At the HSE06 on r2SCAN geometries level, ZnSe (F-43m) with Al on 6.25% of the Zn sites (1.4×10²¹ cm⁻³) (periodic array of neutral dopants, at the undoped r2SCAN lattice, no spin-orbit coupling) (remark: this method missed its lab check) shows a theoretical doping-induced change in the separation of the host-like conduction and valence band edges of -0.083 eV.
According to TASK on r2SCAN geometries, AlSb (F-43m) with Si replacing 1.56% of the Sb atoms (2.7×10²⁰ cm⁻³) (ordered neutral dopants, r2SCAN+rVV10 lattice parameters of the pristine host, spin-orbit coupling neglected) (remark: the same calculation in HSE06 missed its lab check) has a theoretical doping-induced change in the separation of the host-like conduction and valence band edges of -0.026 eV.
According to DFT (r2SCAN), Si3Ge (P-4m2) with N on 1.56% of the Ge sites (1.9×10²⁰ cm⁻³) (ordered alloy, periodic array of neutral dopants, at the undoped r2SCAN lattice, site symmetry m, no spin-orbit coupling) (remark: not checked against measurements; another form is close in energy, and other methods may prefer it; other states lie between the host-like edges) has a theoretical doping-induced change in the separation of the host-like conduction and valence band edges of -0.003 eV.
According to TASK on r2SCAN geometries, V-substituted β-Ga2O3 (C2/m, V on Ga sites, V/(V+Ga) = 8.33 at.%, 3.2×10²¹ cm⁻³) (periodically repeated neutral dopants, site with 6 O neighbors, r2SCAN lattice constants of the pristine host, no SOC) (remark: not checked against measurements; other states lie between the host-like edges) has a theoretical doping-induced change in the separation of the host-like conduction and valence band edges of 0.261 eV.
At the TASK on r2SCAN+rVV10 geometries level, 2H-MoS2 (P63/mmc) with Se on 1% of the S sites (3.7×10²⁰ cm⁻³) (bulk layered crystal, periodic array of neutral dopants, at the undoped r2SCAN+rVV10 lattice, no spin-orbit coupling) (remark: the same calculation in HSE06 missed its lab check; other states lie between the host-like edges; the band edge that is followed isn't the host's outermost in this method) shows a theoretical doping-induced change in the separation of the host-like conduction and valence band edges of -0.004 eV.
At the DFT (r2SCAN) level, In2O3 (Ia-3) with I on 4.17% of the O sites (1.9×10²¹ cm⁻³) (periodic array of neutral dopants, at the undoped r2SCAN lattice, no spin-orbit coupling) (remark: the same calculation in HSE06 missed its lab check) shows a theoretical doping-induced change in the separation of the host-like conduction and valence band edges of 0.129 eV.
According to TASK on r2SCAN+rVV10 geometries, 2H-MoS2 (P63/mmc) with I on 6.25% of the S sites (2.3×10²¹ cm⁻³) (bulk layered crystal, periodic array of neutral dopants, at the undoped r2SCAN+rVV10 lattice, no spin-orbit coupling) (remark: the same calculation in HSE06 missed its lab check; the band edge that is followed isn't the host's outermost in this method; its carriers are neither clearly free nor bound) has a theoretical doping-induced change in the separation of the host-like conduction and valence band edges of -0.245 eV.
According to DFT (r2SCAN), Sb-substituted cubic SrTiO3 (Pm-3m) ([Sb] = 6.2×10²⁰ cm⁻³, 3.7% of Ti sites) (periodic dopants in the neutral charge state, lattice vectors of the r2SCAN-relaxed undoped host, spin-orbit effects omitted) (remark: the same calculation in HSE06 missed its lab check; forms that distort the whole host were lower) has a theoretical doping-induced change in the separation of the host-like conduction and valence band edges of 0.109 eV.
At the TASK on r2SCAN geometries level, AlSb (F-43m) with Cd replacing 1.56% of the Al atoms (2.7×10²⁰ cm⁻³) (ordered neutral dopants, r2SCAN+rVV10 lattice parameters of the pristine host, spin-orbit coupling neglected) (remark: the same calculation in HSE06 missed its lab check) shows a theoretical doping-induced change in the separation of the host-like conduction and valence band edges of -0.064 eV.
At the DFT (r2SCAN) level, wurtzite CdS (P63mc) with In on 6.25% of the Cd sites (1.2×10²¹ cm⁻³) (periodic array of neutral dopants, at the undoped r2SCAN+rVV10 lattice, no spin-orbit coupling) (remark: the same calculation in HSE06 missed its lab check) shows a theoretical doping-induced change in the separation of the host-like conduction and valence band edges of -0.179 eV.
At the LAK on r2SCAN geometries level, substitutionally Se-doped InAlP2 (P-4m2, 3.12% of P sites, 6.8×10²⁰ cm⁻³) (non-SOC calculation, ordered alloy host at its undoped r2SCAN lattice constants, periodic neutral impurity array) (remark: the same calculation in HSE06 missed its lab check) shows a theoretical doping-induced change in the separation of the host-like conduction and valence band edges of 0.006 eV.
At the HSE06 on r2SCAN geometries level, heavily Si-doped diamond (Fd-3m, doping concentration 2.8 × 10²¹ cm⁻³, 1.56% of C lattice sites) (periodic dopants in the neutral charge state, lattice vectors of the r2SCAN-relaxed undoped host, spin-orbit effects omitted) (remark: this method missed its lab check; other states lie between the host-like edges) shows a theoretical doping-induced change in the separation of the host-like conduction and valence band edges of -0.181 eV.